Computed values

## orthorhombic Ca1 O2 (Pna21), -1% (001) biaxial strain
vdW-DF-cx results
energy relative to the unstrained cell: 1.434 meV/atom
mean in-plane stress, positive in tension: -1.647 GPa

## rhombohedral Mg1 O8 S2 Sr1 (R-3), -1.5% (0001) biaxial strain
vdW-DF3-opt1 results
energy relative to the unstrained cell: 2.559 meV/atom
mean in-plane stress, positive in tension: -2.275 GPa

## cubic Rh1 Sb1 Zr1 (F-43m), +1.5% (110) biaxial strain
PET-MAD-S 1.6 (machine-learned potential) results
energy relative to the unstrained cell: 6.572 meV/atom
mean in-plane stress, positive in tension: 3.297 GPa

## zinc-blende CdS (F-43m), +3% biaxial strain in the (111) plane, other dimensions held
WC results
energy relative to the unstrained cell: 18.16 meV/atom
mean in-plane stress, positive in tension: 3.703 GPa

## monoclinic Al2 In2 N3 P1 (Cm), under uniaxial strain of +1.5% in the [001] direction
BEEF-vdW results
energy relative to the unstrained cell: 1.661 meV/atom
uniaxial stress, positive in tension: 2.359 GPa

## orthorhombic Cd2 Hg3 S3 Se2 (Imm2), +2.4% (001) biaxial strain
PBEsol results
energy relative to the unstrained cell: 3.842 meV/atom
mean in-plane stress, positive in tension: 0.970 GPa

## rhombohedral Ge1 Se6 Si1 Zn2 (R3), under uniaxial strain of +1.5% in the [0001] direction
rVV10 results
energy relative to the unstrained cell: 0.550 meV/atom
uniaxial stress, positive in tension: 0.499 GPa

## monoclinic As1 S3 Zn1 (C2/m), +1.5% (001) biaxial strain
rVV10 results
energy relative to the unstrained cell: 3.826 meV/atom
mean in-plane stress, positive in tension: 1.843 GPa

## Zn2STe (P-4m2), +0.8% uniaxial strain along [001]
PBEsol results
energy relative to the unstrained cell: 0.141 meV/atom
uniaxial stress, positive in tension: 0.394 GPa

## tetragonal Al2 B1 P3 (I-4m2), +6.75% shear, axes [001] and [110]
PET-OMat-S (machine-learned potential) results
energy relative to the unstrained cell: 17.31 meV/atom
shear stress: 4.562 GPa

## PbSn4SeTe4 (I4mm), +1% biaxial strain in the (100) plane
PBEsol results
energy relative to the unstrained cell: 1.575 meV/atom
mean in-plane stress, positive in tension: 0.769 GPa

## wurtzite MgTe (P63mc), +3% biaxial strain in the (0001) plane
LAK results
energy relative to the unstrained cell: 13.08 meV/atom
mean in-plane stress, positive in tension: 1.954 GPa

## tetragonal Ba1 Cu2 S2 (I41/amd), -2% (001) biaxial strain
r²SCAN results
energy relative to the unstrained cell: 4.507 meV/atom
mean in-plane stress, positive in tension: -1.508 GPa

## zinc-blende Si0.5Ge0.5, +3.6% biaxial strain in (111), no Poisson relaxation
PET-OMAD-S (machine-learned potential) results
energy relative to the unstrained cell: 30.57 meV/atom
mean in-plane stress, positive in tension: 5.910 GPa

## 4H-SnS2 (P63mc), +2% biaxial strain in the (0001) plane, other dimensions held
LDA results
energy relative to the unstrained cell: 8.621 meV/atom
mean in-plane stress, positive in tension: 3.006 GPa

## InGaAl2N4 (R-3m), -3% uniaxial strain along [0001], other dimensions held
PBEsol results
energy relative to the unstrained cell: 14.93 meV/atom
uniaxial stress, positive in tension: -16.55 GPa

## cubic Bi1 Co1 Zr1 (F-43m), +2% [110] uniaxial strain, lateral dimensions fixed
AM05 results
energy relative to the unstrained cell: 4.974 meV/atom
uniaxial stress, positive in tension: 4.145 GPa

## monoclinic N1 O1 P1 (Cc), +1% (001) biaxial strain
vdW-DF3-opt2 results
energy relative to the unstrained cell: 0.466 meV/atom
mean in-plane stress, positive in tension: 0.714 GPa

## Ga3AlP2Sb2 (R3m), -2.4% uniaxial strain along [11-20]
r²SCAN results
energy relative to the unstrained cell: 4.204 meV/atom
uniaxial stress, positive in tension: -2.438 GPa

## Ag3VTe4 (P-43m), +2% biaxial strain in the (110) plane, other dimensions held
PBEsol results
energy relative to the unstrained cell: 3.631 meV/atom
mean in-plane stress, positive in tension: 0.912 GPa

## In3GaP2As2 (Amm2), +3.38% shear strain between [100] and [010]
LDA results
energy relative to the unstrained cell: 2.010 meV/atom
shear stress: 0.755 GPa

## tetragonal Br1 H4 P1 (P4/nmm), +4.5% shear, axes [100] and [001]
r2SCAN+D3(BJ) results
energy relative to the unstrained cell: 1.218 meV/atom
shear stress: 0.683 GPa

## BeZn3Te4 (P-4m2), +2.4% biaxial strain in the (100) plane
OFR2 results
energy relative to the unstrained cell: 9.526 meV/atom
mean in-plane stress, positive in tension: 2.453 GPa

## monoclinic Hf1 S3 Te1 Zr1 (Cm), -1.5% (100) biaxial strain
vdW-DF2 results
energy relative to the unstrained cell: 5.029 meV/atom
mean in-plane stress, positive in tension: -1.846 GPa

## β-cristobalite-type GeO2 (I-42d), +2.4% uniaxial strain along [001], other dimensions held
r2SCAN-L results
energy relative to the unstrained cell: 0.816 meV/atom
uniaxial stress, positive in tension: 1.432 GPa

## cubic Te1 Zn1 (F-43m), -1.5% (001) biaxial strain
PET-MAD-S 1.6 (machine-learned potential) results
energy relative to the unstrained cell: 2.729 meV/atom
mean in-plane stress, positive in tension: -1.009 GPa

## cubic O1 Te3 Zn4 (P-43m), -1.5% (001) biaxial strain
HSE06 results
energy relative to the unstrained cell: 2.718 meV/atom
mean in-plane stress, positive in tension: -1.244 GPa

## tetragonal La1 Mg2 Zn2 (I4/mmm), -3% (110) biaxial strain
r2SCAN+SOC results
remark: doubtful
energy relative to the unstrained cell: 13.62 meV/atom

## 3R-WS2 (R3m), +3% shear strain between [1-100] and [11-20]
r2SCAN+D3(BJ) results
energy relative to the unstrained cell: 5.002 meV/atom
shear stress: 2.968 GPa

## InGa3P3Sb (R3m), -0.5% biaxial strain in the (0001) plane
PBEsol results
energy relative to the unstrained cell: 0.545 meV/atom
mean in-plane stress, positive in tension: -0.752 GPa

## rhombohedral Ag2 Cl6 Zr1 (R-3), +2% (0001) biaxial strain
LDA results
energy relative to the unstrained cell: 2.275 meV/atom
mean in-plane stress, positive in tension: 0.777 GPa

## rhombohedral Al1 In1 Mg1 O4 (R3m), under uniaxial strain of +1% in the [0001] direction
PBEsol results
energy relative to the unstrained cell: 0.634 meV/atom
uniaxial stress, positive in tension: 1.985 GPa